Calculated properties

## amorphous ZrO2 layer contacted on both sides by Pt(111), Zr atom (bonded to 6 O at 2.04 to 2.45 Å and 1 Pt at 2.81 Å; 2.8 Å into the amorphous ZrO2 from the electrode's outer plane) in a stack
LAK ΔSCF on r2SCAN geometries results
remark: atoms' shifts narrowly missed their lab check; one small model of the interface; the oxide's binding energies are probably too high
shift in Zr 3d core-electron binding energy (CEBE) on going from ZrF4 gas (vacuum-level zero) to the solid (Fermi-level zero): -9.64 eV

## orthorhombic Hf0.5Zr0.5O2 thin film between (111)-oriented TiN electrodes, Zr atom (bonded to 6 O at 2.13 to 2.42 Å; 2.5 Å into the orthorhombic Hf0.5Zr0.5O2 from the electrode's outer plane that the polarization points towards) in a stack
LAK ΔSCF on r2SCAN geometries results
remark: atoms' shifts narrowly missed their lab check; one small model of the interface; the stack's own moments are left out; a final state screened by an electron from the metal, up to 1 eV under the poorly screened one; the oxide's binding energies are probably too high
shift in Zr 3d core-electron binding energy (CEBE) on going from ZrF4 gas (vacuum-level zero) to the solid (Fermi-level zero): -10.38 eV